formula; space group; case; theory; activation energy for oxygen migration by the vacancy mechanism along the most favourable path, calculated with HSE06 [eV]
NaLaTa2O7; Imma; ion: O, by: vacancy, directions: 1; a search for hops corrected in HSE06 (with a learned potential, which alone relaxed some or all structures); 2.91